HSE predicts that Hf2CuGa2 [P4/mbm] (remark: doubtful: it includes the strain energy of another functional's geometry) has an E_f of -0.44 eV per atom.

MACE-MPA-0 (machine-learned potential) predicts that the zirconium tin selenide Zr4SnSe10 [C2/m] (remark: doubtful: it includes the strain energy of another functional's geometry) has an E_f of -1.12 eV per atom.

r²SCAN predicts that Ca2Ta3NbRu6 intermetallic [I4mm] has an E_f of -0.32 eV per atom.

r2SCAN+SOC gives Mg4IrCu2 intermetallic [R-3m] an E_f of -0.15 eV per atom.

r²SCAN gives RhPtCu2 [R3m] an E_f of -0.04 eV per atom.

LDA gives BiGaTeO6 [P312] (remark: doubtful: it includes the strain energy of another functional's geometry) an E_f of -1.73 eV per atom.

MACE-MPA-0 (machine-learned potential) predicts that the lanthanum lithium bismuth antimonide La6Li6BiSb7 [R3] has an E_f of -0.85 eV per atom.

r2SCAN-L predicts that the cobalt hafnium titanium silicide Co12HfTiSi8 [P-6m2] has an E_f of -0.49 eV per atom.

GGA-PBEsol predicts that Rb2ReCl6 [Fm-3m] (remark: not the ground state) has an E_f of -1.37 eV per atom.

PET-OMAD-S (machine-learned potential) gives TaSn2S3Se3 [Cm] (remark: doubtful: it includes the strain energy of another functional's geometry) an E_f of -0.54 eV per atom.

LDA predicts that Ca2NBr [R-3m] (remark: doubtful: it includes the strain energy of another functional's geometry) has an E_f of -1.77 eV per atom.

rVV10 gives ZrSnS2Se2 [Pmn21] an E_f of -0.91 eV per atom.

r2SCAN+D3(BJ) gives the niobium vanadium sulfide NbVS5 [P21/m] an E_f of -1.07 eV per atom.

GGA-PBEsol gives the magnesium lanthanum antimonide Mg8LaSb6 [R-3] an E_f of -0.48 eV per atom.

MACE-MPA-0 (machine-learned potential) predicts that Ti4GeN3 [P63/mmc] has an E_f of -1.52 eV per atom.

GGA-PBEsol predicts that Fe7Co intermetallic [Fm-3m] (remark: doubtful) has an E_f of 0.06 eV per atom.

HSE gives the niobium sulfide Nb5S2 [I4/mmm] (remark: doubtful: it includes the strain energy of another functional's geometry) an E_f of -0.66 eV per atom.

r2SCAN-L gives MgBeSi2As4 [I-4] an E_f of -0.28 eV per atom.

N12 predicts that the palladium platinum nickel germanide PdPtNi2Ge2 [P21/m] (remark: doubtful: it includes the strain energy of another functional's geometry) has an E_f of -0.59 eV per atom.

r²SCAN gives the titanium chromium nitride Ti4CrN5 [I4/mmm] (remark: not the ground state) an E_f of -1.72 eV per atom.

MACE-MPA-0 (machine-learned potential) predicts that Sc4NiPt3Pd4Zn2Cd2 [Fmm2] has an E_f of -0.77 eV per atom.

MACE-MPA-0 (machine-learned potential) predicts that V3IrRh intermetallic [Cmmm] has an E_f of -0.30 eV per atom.

r²SCAN gives BaMgAuZn intermetallic [R3m] an E_f of -0.46 eV per atom.

GGA-PBEsol predicts that La2AuCu intermetallic [Pmn21] has an E_f of -0.46 eV per atom.